Q: What does r2SCAN give for KLiB2O3F2 (R32)?
A: The computed bandgap is 6.69 eV.